Calculated properties

According to r2SCAN, La2RhAgZn (space group P21/m) has an electric field gradient V<sub>zz</sub> at Rh of -15.4 ×10²¹ V/m², an asymmetry parameter of the electric field gradient at Rh of 0.38, an electric field gradient V<sub>zz</sub> at Ag of 6.61 ×10²¹ V/m², an asymmetry parameter of the electric field gradient at Ag of 0.70, an electric field gradient V<sub>zz</sub> at Zn of -5.22 ×10²¹ V/m² and an asymmetry parameter of the electric field gradient at Zn of 0.05.

According to r2SCAN+rVV10, VTe<sub>4</sub> (space group P4/nbm) has a density of states at the Fermi energy of 0.20 per eV per atom.